optB88-vdW//rev-vdW-DF2 gives the reaction HCOOH* → HCO* + OH* on Ru(0001) precovered with 1.9 (Cp) per nm² (simulation cell of 1.59 nm² in the surface plane) (remark: the same calculation in rev-vdW-DF2 missed its lab check on clean surfaces' barriers; a reactant or product has no intact minimum; the clean surface's cell may differ in width) an energy of the transition state less that on the clean surface, both relative to the gas of -0.13 eV. optB88-vdW//rev-vdW-DF2 gives the reaction Mo(PhEt)* → Mo* + PhEt* on Mo(110) precovered with 8.0 O per nm² (1.12 nm² cell, PhEt: ethylbenzene) (remark: the same calculation in rev-vdW-DF2 missed its lab check on clean surfaces' barriers; the clean surface was searched harder than the layer; only an estimate, as no saddle converged; it binds differently on the clean surface) an energy of the transition state less that on the clean surface, both relative to the gas of 2.32 eV. optB88-vdW//rev-vdW-DF2 predicts that CH₃OH* → CH₂OH* + H* on Rh(111) already carrying 3.0 × 10¹⁴ CH₂CHCH₂/cm² (simulation cell of 1.01 nm² in the surface plane) (remark: the same calculation in rev-vdW-DF2 missed its lab check on clean surfaces' barriers; it binds differently on the clean surface) has an energy of the transition state less that on the clean surface, both relative to the gas of 0.17 eV.